Calculated properties

Formula	Space group	Functional	Result
Mg2In3CrS8	R-3m	r²SCAN	mass per unit volume 3.86 g/cm3; signed distance to the hull of all other phases (positive above) 18 meV/atom; crystal binding energy relative to isolated atoms 3.77 eV atom⁻¹
Sc4AgZn3	R-3m, no. 166	r²SCAN	mass per unit volume 5.33 g/cm3; signed distance to the hull of all other phases (positive above) 5 meV/atom; crystal binding energy relative to isolated atoms 3.29 eV atom⁻¹; DOS at the Fermi level 0.71 per eV per atom
Pb2PoTe	R-3m, no. 166	r²SCAN+rVV10	mass per unit volume 8.86 g/cm3; signed distance to the hull of all other phases (positive above) 3 meV/atom; crystal binding energy relative to isolated atoms 3.20 eV atom⁻¹
Na3TlO2	Pnma	r²SCAN	mass per unit volume 4.97 g/cm3; signed distance to the hull of all other phases (positive above) -31 meV/atom; crystal binding energy relative to isolated atoms 3.08 eV atom⁻¹
HfGe2 (hafnium digermanide)	P6_222, no. 180	r²SCAN	mass per unit volume 10.19 g/cm3; signed distance to the hull of all other phases (positive above) 64 meV/atom; crystal binding energy relative to isolated atoms 5.12 eV atom⁻¹; DOS at the Fermi level 0.33 per eV per atom
Sm3GaO6	Cmc2_1, no. 36	r²SCAN+rVV10	mass per unit volume 7.26 g/cm3; signed distance to the hull of all other phases (positive above) -14 meV/atom
Nb2PtTe6	C2/m	r²SCAN+rVV10	mass per unit volume 7.74 g/cm3; signed distance to the hull of all other phases (positive above) 38 meV/atom; crystal binding energy relative to isolated atoms 4.32 eV atom⁻¹; DOS at the Fermi level 0.21 per eV per atom
CuCd2GaTe4	I-4, no. 82	r²SCAN	mass per unit volume 5.82 g/cm3; signed distance to the hull of all other phases (positive above) 13 meV/atom; crystal binding energy relative to isolated atoms 2.69 eV atom⁻¹